| compound | symmetry | case | method | remark | result |
|---|---|---|---|---|---|
| O-exchanged, initially bare TiN(100) (8.4 N nm⁻² replaced) | - | lateral cell area of 0.71 nm² | r²SCAN+rVV10 | - | electronic work function 2.43 eV; Φ(modified) − Φ(unmodified) -0.37 eV |
| amorphous SiO2 with a methylated surface, used as a model of SiOCH, having 2.8 Si-CH3 and 1.4 OH per square nanometer | - | WCl5 adsorbed, lateral cell area: 1.45 nm² | transition-state theory on HSE06-D3(BJ)//r²SCAN+rVV10 | not checked against measurements; one patch of a glass that a learned potential made; the slab may have a lower form | Arrhenius activation energy of molecular desorption at 250 °C 0.92 eV; base-10 logarithm of the rate constant for desorption of the intact molecule in s⁻¹ at 150 °C 6.7; base-10 logarithm of the rate constant for desorption of the intact molecule in s⁻¹ at 250 °C 8.8; base-10 logarithm of the rate constant for desorption of the intact molecule in s⁻¹ at 350 °C 10.2; base-10 logarithm of the rate constant for desorption of the intact molecule in s⁻¹ at 450 °C 11.2 |
| clean Ir(111) surface after uptake of 5.2 Cl atoms/nm² | - | removal of one surface atom as IrCl3(g), lateral cell area of 0.76 nm² | RPBE//r²SCAN+rVV10 | not checked against measurements; an upper bound | minimum removal energy over the sites sampled, any ligands coming from the surface 4.86 eV |
| the aqueous equilibrium [Sn(OH)6]²⁻ + H4SiO4 ⇌ [Sn(H3SiO4)(OH)5]²⁻ + H2O | - | ligand, in any protonation state: silicate | ωB97M-V/SMD//B3LYP-D4 with 12 explicit outer waters plus a DLPNO-CCSD(T) correction found without them | not checked against measurements, and ωB97M-V/SMD's mean absolute error on binding constants is 1.8 log units | log_10 K (25 °C) 4.5 |
| Cl_O in amorphous In-Ga-Zn-O (In:Ga:Zn = 1:3:2) | - | at an O position whose bonds measured 1.82 and 1.88 Å to Ga and 1.94 Å to Zn before the defect was introduced | r2SCAN | a learned potential made the glass; not checked against measurements; one site in one model; the ion has left its site, so it's more like an interstitial near a neutral vacancy | trap depth Ec − Et (+1/-1) -0.51 eV |
| ordered PbZr₀.₅Ti₀.₅O₃ | R3m | cerium incorporated on the lead sublattice, Wyckoff 3a site, 9-fold coordinated by O, mean neighbour distance 2.77 Å | r²SCAN with HSE06 band edges | not checked against measurements | zero-phonon transition energy for electron capture by the q = +2 defect 2.27 eV; dFC (electron capture, initial charge state +2) 0.87 eV; mean phonon energy Eph for capture of an electron by the +2 charge state 51 meV; Huang–Rhys factor (lower bound) for electron capture in the +2 charge state 17.1; classical barrier for electron capture by multiphonon emission at a center of charge +2 0.56 eV; emission linewidth at 300 K for electron capture by the +2 charge state 0.57 eV |
| bare amorphous InGaZnO4 substrate | - | surface O atom (bonded to Ga, In and Zn; 2.5 Å below the adsorbate-free surface's top heavy atom) beside reacted ZnMe2 (split into CH3Zn (on O) and CH3 (on In)), coverage 0.86 × 10¹⁴ cm⁻² | r²SCAN+rVV10 | one small patch, and a learned potential made the glass; other products may be lower | O–Ga bond length 1.89 Å; O–In bond length 2.04 Å; O–Zn bond length 2.09 Å |
| Al5W | P6322 | V_W center | r²SCAN + dilute-defect thermodynamics | this method missed its lab check on diffusion in compounds | apparent activation energy of defect formation at 300 °C in the perfectly stoichiometric compound 2.05 eV; Arrhenius formation energy at 300 °C in Al-rich material (0.2 at.% excess Al) 0.83 eV; Arrhenius formation energy at 300 °C in W-rich material (0.2 at.% excess W) 3.55 eV |
| RhZn | Pm-3m | - | RPBE | not checked against measurements | SF, summed over both spins 40.3 Å⁻²; ⟨vF⟩ 7.09 ×10⁵ m/s; g(EF), electronic density of states per atom at the Fermi level 0.551 states/(eV atom) |
| SiH3OC(CH3)(CHC(CH3)(O)) adsorbed on Si-terminated CoSi2(111) | - | - | rev-vdW-DF2 | a lower, chelated state may have been missed | closest O(ads)–Si(surf) contact 1.75 Å; closest C(ads)–Si(surf) contact 2.00 Å; longest C–C bond in the adsorbed species 1.53 Å; longest carbon-oxygen bond length in the adsorbate 1.44 Å; r(O–Si) within the adsorbate 1.66 Å; longest silicon-hydrogen bond length in the adsorbate 1.50 Å |
| bare w-ZnO(10-10) | - | C atom (in C4H12HfN2; bonded to 3 H and N; C-N 1.46 Å) of the adsorbed product of the step Hf(NMe2)3* → Hf(NMe2)2* + NMe2* (earlier: Hf(NMe2)4 dissociates at its bond to NMe2), coverage 0.75 × 10¹⁴ cm⁻² | PBEsol ΔSCF on r²SCAN+rVV10 geometries | not checked against measurements; the product may have lower forms | C 1s binding energy shift relative to C bonded to 3 H and one N in gas-phase TDMAH 0.08 eV |
| gaseous IrCp(PF3) | - | name: (cyclopentadienyl)(trifluorophosphine)iridium | PBE0-D3(BJ)//ωB97X-D3(BJ) | the singlet is spin-contaminated, so the true gap may differ much; a ground state's spin is unsure | ΔE(triplet → singlet) excluding zero-point energy 0.11 eV |
| the 180° domain wall on (11-20) in wurtzite Al0.917Sc0.042Y0.042N | - | the armchair inversion boundary, one random arrangement of 240 sites | r²SCAN on r²SCAN+rVV10 geometries | not checked against measurements | domain wall energy per unit area 240 mJ/m²; mean barrier for sideways motion of the flat domain wall by one step 280 mJ/m² |
| AlN | P63mc | ordered substitutional alloy with Ca occupying 1/8 of the Al sites, wurtzite structure, neutral Al7CaN8 cell of symmetry Cm, in tension along [0001], other stresses relaxed | r2SCAN | the cell distorts with no load, and only one orientation of that was followed | volume strain εV in tension at ε = 1% 0.6 %; volume strain εV in tension at ε = 2.5% 1.5 %; volume strain εV in tension at ε = 5% 3.0 %; volume strain εV in tension at ε = 7.5% 4.7 %; volume strain εV in tension at ε = 10% 6.5 %; volume strain εV in tension at ε = 11.7% 7.9 % |
| the gas-phase reaction LaEt3 → LaHEt2 + C2H4 | - | - | PBE0-D3(BJ) | - | modulus of the imaginary harmonic frequency of the transition structure 109 cm-1; transition-state C-H bond length (bond being broken) 2.191 Å; transition-state La-C bond length (bond being broken) 2.912 Å; length of the incipient La-H bond at the first-order saddle point 2.159 Å |
| gas-phase reaction LaCp3 + HF → LaCp2F + CpH | - | - | transition-state theory on r²SCAN-D4//PBE0-D3(BJ) | not checked against measurements; the saddle lies below the separated products; the reactants first form a complex; the barrier from the reactants' complex may be much higher; at the collision or kT/h limit | log10(k′/s⁻¹), with k′ the pseudo-first-order rate constant at 100 Pa co-reactant and 200 °C 6.9 |
| hydrogen-terminated Si(001)-2×1 surface, in-plane strain −3.0% (positive = tensile) | - | reaction H* + H* → H2(g) (recombinative desorption) at neighbouring atoms of two dimers in one row (Si-H and Si-H), 2.22 nm² slab cell | rev-vdW-DF2//r²SCAN+rVV10 | not checked against measurements | ΔE_rxn (separated products) 2.28 eV; reaction energy to the adsorbed products, before desorption 2.20 eV; ΔE_des of the gaseous product 0.08 eV |
| Ta6Zn7 | R-3m | relaxed using the r2SCAN functional | r2SCAN | - | ⟨vF⟩ 3.59 ×10⁵ m/s |
| CCHO(ads) → CCO(ads) + H(ads) on the Ru(10-11) surface | - | - | RPBE//rev-vdW-DF2 | not checked against measurements | reaction energy at infinite separation of the adsorbed species -0.58 eV |
| SiI4–MoSi2(110) adsorption system (tetragonal substrate, molybdenum/silicon surface termination) | - | - | r²SCAN+rVV10//rev-vdW-DF2 | the same calculation in rev-vdW-DF2 missed its lab check | adsorption energy (negative values indicate binding) -3.08 eV; formation energy relative to HI(g), SiH4(g) and H2(g) -5.84 eV |
| gas-phase dissociative ionization e⁻ + BH2(NHtBu) → BH2⁺ + NHtBu + 2 e⁻ | - | - | ωB97M-V//ωB97X-D3(BJ) | not checked against measurements | thermochemical threshold at 0 K 14.06 eV |
| BBr⁺ formation from gas-phase BOBr (e⁻ + BOBr → BBr⁺ + O + 2e⁻) | - | - | ωB97M-V//ωB97X-D3(BJ) | not checked against measurements | thermochemical threshold at 0 K 18.00 eV |
| gas-phase dissociation WCp(CO) → WCp + CO | - | - | ωB97M-V//ωB97X-D3(BJ) | not checked against measurements; a ground state's spin is unsure; a structure keeps a stray imaginary mode | bond dissociation energy at 0 K 2.31 eV |
| carbon-doped oxide (SiCOH) with two CH3 for every three Si (amorphous Si27C18O45H54 model) | - | reaction Si-O + HBr → Si-Br + H-O of one molecule with one Si-O bond, representative scissile bond of 1.61 Å, attacked Si center 4-fold coordinated by O, departing O 2-fold by Si with a bond angle of 145° | r²SCAN+rVV10 | the glass is a bond-switching model; rough, as the saddle's unstable mode wasn't resolved | ΔE_ZPE at the TS (vs. free gas + empty glass) 0.13 eV |
| tailed-C7 adsorbed on Mo(110) | - | tailed-C7: a ring of six bare carbon atoms with a seventh on it | optB88-vdW//rev-vdW-DF2 | the same calculation in rev-vdW-DF2 missed its lab check | ΔE_form (ref. CH4(g) and H2(g)) 9.00 eV |
| Si3Ge (space group P-4m2) in which N replaces 2.08% of the Si atoms (7.5×10²⁰ cm⁻³) | - | ordered alloy, periodic array of neutral dopants, site beside 4 Si, at the undoped r2SCAN lattice, site symmetry m, no spin-orbit coupling | TASK on r²SCAN geometries | not checked against measurements | net magnetisation per impurity atom 1 μ_B; local spin moment m_N 0.05 μ_B; local magnetic moment on the neighbors of N 0.28 μ_B |
| amorphous oxide with a metal composition of In:Ga:Zn = 4:2:3 | - | O atom (bonded to 1 In and 2 Ga; 2.41 Å from the defect) at interstitial H (charge -1; as H on metal; nearest metals In at 1.7 Å, In at 2.1 Å, Zn at 2.9 Å, Ga at 3.0 Å and In at 3.1 Å) | LAK on r²SCAN geometries | such values missed their lab check; a learned potential made the glass; usually not the lowest form at this charge | ¹⁷O C_Q 4.12 MHz |
| gaseous Si(NH2)(OMe)2 | - | name: amidodimethoxosilicon | binary-encounter-Bethe (BEB) theory on Hartree-Fock orbitals with an ωB97M-V threshold | not checked against measurements | electron collisional ionisation rate coefficient in a Maxwellian plasma with kT_e = 2 eV 4.5e-16 m³/s; electron collisional ionisation rate coefficient in a Maxwellian plasma with kT_e = 3 eV 2.8e-15 m³/s; electron collisional ionisation rate coefficient in a Maxwellian plasma with kT_e = 5 eV 1.6e-14 m³/s; electron collisional ionisation rate coefficient in a Maxwellian plasma with kT_e = 10 eV 8.6e-14 m³/s |
| H interstitial in an amorphous In-Zn mixed oxide (In:Zn = 1:3 by moles of metal) | - | charge state -1, H forms a hydroxyl on an O with three Zn neighbours (2.03, 2.19, 2.19 Å), nearest other O 1.93 Å from H | r2SCAN | a learned potential made the glass; this method's wavenumbers just missed their lab check | harmonic O-H stretching frequency 3477 cm-1; O–H distance 0.977 Å; Bader atomic charge of H 0.58 e |
| the gas-phase dissociative ionization e⁻ + Si(NH2)(NMe2)3 → Si(NMe2)3⁺ + NH2 + 2 e⁻ | - | - | B2GP-PLYP-D3(BJ)//ωB97X-D3(BJ) | not checked against measurements | thermochemical threshold at 0 K 9.48 eV |
| Si0.5Ge0.5(100)-(2×1), with one H on each dimer atom | - | reaction Ge-H* + AsH3 → Ge-AsH2* + H2, 1.22 nm² cell | r²SCAN+rVV10 | one random arrangement of the alloy | H-H separation at the saddle point (bond formed in the reaction) 0.90 Å; dTS(As–Ge) of the bond formed in the reaction 3.04 Å; Ge–H separation at the saddle point for the bond that breaks 1.93 Å; As–H separation at the saddle point for the bond that breaks 1.89 Å; lower bound on ν_imag of the transition state 708 cm-1; ΔZPE‡ relative to the separated reactants -0.03 eV |
| gas-phase dissociative ionization e⁻ + Co(NMe2) → Co + NMe2⁺ + 2 e⁻ | - | - | r²SCAN-D4//ωB97X-D3(BJ) | not checked against measurements; a ground state's spin is unsure; the ion is taken intact, though it has a lower isomer | thermochemical threshold at 0 K 10.89 eV |